Compound	Case	Theory	Result
monoclinic Hf0.75Zr0.25O2, space group P21/c, doped with gadolinium (6.25% of cation sites) and containing 1.56% compensating oxygen vacancies	zero pressure, one Hf23Zr7Gd2O63 SQS	r2SCAN+rVV10	effective CN of Gd 6.8; average first-shell bond length of Gd 2.293 angstrom; effective CN of Hf 6.6; average first-shell bond length of Hf 2.124 angstrom; effective CN of Zr 6.5; average first-shell bond length of Zr 2.135 angstrom
oxygen-deficient antipolar Pbca Hf0.5Zr0.5O2 with cation fractions of 3.12% Al and 3.12% Gd compensated by vacancies at 1.56% of the oxygen positions	zero pressure, one Hf15Zr15AlGdO63 SQS	r2SCAN+rVV10	effective CN of Gd 6.9; average first-shell bond length of Gd 2.303 angstrom; effective CN of O 3.4; average first-shell bond length of O 2.129 angstrom